{"formula": "WHf2", "sg": "C2/m, no. 12", "xc": "PET-OMat-S (machine-learned potential)", "volume [Å³/atom]": 19.9}
{"formula": "Sn4Cu2Ag", "sg": "R-3m, no. 166", "xc": "r2SCAN+SOC", "volume [Å³/atom]": 21.3}